First-principles data

We ran transition-state theory on rev-vdW-DF2//r²SCAN+rVV10 on the reaction Ta-O-H* + SiCl4 → Ta-O-SiCl3* + HCl (next cycle's ligand exchange; following O-H* + TaCl5 → O-TaCl4* + HCl and then O-TaCl4* + H2O → O-TaCl3(OH)* + HCl and then O-TaCl3(OH)* + H2O → O-TaCl2(OH)2* + HCl and then O-TaCl2(OH)2* + H2O → O-TaCl(OH)3* + HCl and then O-TaCl(OH)3* + H2O → O-Ta(OH)4* + HCl; the grafted Ta is bonded to one O and one OH of the surface) on α-cristobalite SiO₂(101) with a single-silanol surface concentration of 4.9 × 10¹⁴ cm⁻² (A_cell = 1.63 nm²) (remark: r2SCAN+rVV10 missed its lab check on barriers) and found that its base-10 log of the elementary-step rate constant, in s⁻¹, from the adsorbed initial state at 300 °C is 8.9 and its base-10 log of the elementary-step rate constant, in s⁻¹, from the adsorbed initial state at 400 °C is 9.6. We ran transition-state theory on RPBE//r²SCAN+rVV10 on the etch step *RuBr + *Br → RuBr2(g) (the Ru is an adatom, and takes Br from the terrace) on RuAl(110), terrace coverage 1.0 Br/nm² (1.00 nm² slab cell) (remark: not checked against measurements; a higher saddle may lie on the way; its electronic state is in doubt; r2SCAN+rVV10's magnetism here may be an artefact; the products lie above the transition state) and found that its log10 k for crossing the barrier at 25 °C (k in s⁻¹) is 1.1, its log10 k for crossing the barrier at 250 °C (k in s⁻¹) is 5.9 and its log10 k for crossing the barrier at 600 °C (k in s⁻¹) is 8.4. When the etch step (*N)2(*NH)Si(OCH3) + HF(g) → (*N)2(*NH)SiF + CH3OH(g) (HF replacing OCH3) on β-Si₃N₄(0001) with surface group densities of 6.0 nm⁻² for NH₂ and 6.0 nm⁻² for NH (A_cell = 1.50 nm²) is calculated with transition-state theory on HSE06-D3(BJ)//r²SCAN+rVV10 with a CCSD(T) cluster correction (remark: r2SCAN+rVV10 missed its lab check on barriers), the log base 10 of the per-second reaction rate constant of the adsorbed species at 25 °C is -26.9, the log base 10 of the per-second reaction rate constant of the adsorbed species at 250 °C is -10.2 and the log base 10 of the per-second reaction rate constant of the adsorbed species at 600 °C is -1.4. When the reaction CH3* → CH2* + H* (decomposition of an adsorbed fragment; the group's H moves to a surface Si atom that is bonded to its site, and its C atom bonds to a surface Si atom that is bonded to its site) at neighbouring atoms of two dimers in one row (Si-CH3 and Si-H) on otherwise clean, 2×1-reconstructed silicon(001) (A_cell = 2.36 nm²) is calculated with transition-state theory on rev-vdW-DF2//r²SCAN+rVV10 (remark: r2SCAN+rVV10 missed its lab check on barriers; a state with two lone dangling bonds may have a lower, spin-polarized form), the log₁₀ k at 400 °C (barrier crossing, k in s⁻¹) is 1.0, the log₁₀ k at 600 °C (barrier crossing, k in s⁻¹) is 3.7, the log₁₀ k at 800 °C (barrier crossing, k in s⁻¹) is 5.4 and the log₁₀ k at 1000 °C (barrier crossing, k in s⁻¹) is 6.6. We ran transition-state theory on RPBE//r²SCAN+rVV10 on the reaction OMe* + H* → MeOH (ligand's removal by adsorbed hydrogen; following MeOH → OMe* + H*) on clean (111) surface of Al (in-plane supercell area 1.10 nm²) (remark: not checked against measurements) and found that its log10 k (k in s⁻¹) at 100 °C is 2.5, its log10 k (k in s⁻¹) at 200 °C is 4.9, its log10 k (k in s⁻¹) at 300 °C is 6.4 and its log10 k (k in s⁻¹) at 400 °C is 7.5. We ran transition-state theory on HSE06-D3(BJ)//r²SCAN+rVV10 on the reaction GaCl3(g) → GaCl2* + Cl* (dissociative adsorption; GaCl2 goes to the As atom and Cl to the In atom) at a threefold atom at the trench's edge and the dimer atom that it bears (bare In and bare As) on clean InAs(001)(2×4)-β2 (in-plane supercell area 2.96 nm²) (remark: r2SCAN+rVV10 missed its lab check on barriers; a lower path may exist) and found that its log10[k(400 °C)/s⁻¹], starting from the adsorbed state is 7.7, its log10[k(550 °C)/s⁻¹], starting from the adsorbed state is 8.6 and its log10[k(700 °C)/s⁻¹], starting from the adsorbed state is 9.3. We ran transition-state theory on HSE06-D3(BJ)//r²SCAN+rVV10 on the reaction GeH4(g) → GeH3* + H* (dissociative adsorption) at the two atoms of one dimer (bare Si and bare Si) on otherwise H-covered cubic SiC(001)-2×1 (3C polytype) (in-plane supercell area 1.52 nm²) (remark: r2SCAN+rVV10 missed its lab check on barriers) and found that its log10[k(1100 °C)/s⁻¹], starting from the adsorbed state is 12.0, its log10[k(1350 °C)/s⁻¹], starting from the adsorbed state is 12.1 and its log10[k(1600 °C)/s⁻¹], starting from the adsorbed state is 12.1. When the reaction O-H* + Sn(OMe)4 → O-Sn(OMe)3* + MeOH (first ligand exchange) on hydroxylated β-Ga₂O₃ substrate, (010) face, OH site density 5.8 nm^-2 (terminal) and 5.8 nm^-2 (bridging) (in-plane supercell area 1.37 nm²) is calculated with transition-state theory on ωB97M-V//r²SCAN+rVV10 (remark: r2SCAN+rVV10 missed its lab check on barriers; a higher saddle may lie on the way; other bonds change too; the products lie above the transition state), the log10[k(100 °C)/s⁻¹], starting from the adsorbed state is -7.3, the log10[k(200 °C)/s⁻¹], starting from the adsorbed state is -3.0, the log10[k(300 °C)/s⁻¹], starting from the adsorbed state is -0.1 and the log10[k(400 °C)/s⁻¹], starting from the adsorbed state is 1.9. We ran transition-state theory on HSE06-D3(BJ)//r²SCAN+rVV10 on the reaction O-H* + InEt3 → O-InEt2* + C2H6 (first ligand exchange) on hydroxylated α-Al₂O₃(0001) with 15.3 bridging OH per nm² (A_cell = 1.37 nm²) (remark: r2SCAN+rVV10 missed its lab check on barriers) and found that its base-10 log of the elementary-step rate constant, in s⁻¹, from the adsorbed initial state at 100 °C is -1.2, its base-10 log of the elementary-step rate constant, in s⁻¹, from the adsorbed initial state at 200 °C is 1.8, its base-10 log of the elementary-step rate constant, in s⁻¹, from the adsorbed initial state at 300 °C is 3.7 and its base-10 log of the elementary-step rate constant, in s⁻¹, from the adsorbed initial state at 400 °C is 5.0. When the reaction SnH2* → Sn* + H2(g) (elimination from an adsorbed fragment; the group's H leaves with one of its own H atoms) bridging the two atoms of one dimer (Ge and Ge) on otherwise uncovered germanium (001) surface with 2×1 periodicity (in-plane supercell area 2.56 nm²) is calculated with transition-state theory on r²SCAN+rVV10 (remark: not checked against measurements; the surface rearranged as it relaxed), the log10[k(300 °C)/s⁻¹], starting from the first state of the path is 6.0, the log10[k(400 °C)/s⁻¹], starting from the first state of the path is 7.0 and the log10[k(500 °C)/s⁻¹], starting from the first state of the path is 7.8. When the etch step HBr(g) → Br (on 1 Zr) + H (on 1 O) (HBr splitting its H-Br bond, starting over Zr and O) on hydroxylated monoclinic ZrO₂(1̄11) slab with 2.3 terminal OH, 2.3 bridging OH and 2.3 H₂O per nm² of surface (A_cell = 1.33 nm²) is calculated with transition-state theory on r²SCAN+rVV10 (remark: not checked against measurements), the log base 10 of the per-second reaction rate constant of the adsorbed species at 25 °C is 11.7 and the log base 10 of the per-second reaction rate constant of the adsorbed species at 250 °C is 12.1. When the reaction GaCl3(g) + H* → GaCl2* + HCl(g) (exchange with a surface group; the molecule's Cl atom bonds to the surface group's H atom, and the rest of the molecule stays on the surface) at a surface N atom on InN(0001̄):H (H coverage of 3/4 monolayer, surface supercell of 1.30 nm²) is calculated with transition-state theory on RPBE//r²SCAN+rVV10 (remark: not checked against measurements; the saddle may be that of another motion), the log10[k(400 °C)/s⁻¹], starting from the adsorbed state is -4.5, the log10[k(550 °C)/s⁻¹], starting from the adsorbed state is -1.0 and the log10[k(700 °C)/s⁻¹], starting from the adsorbed state is 1.4.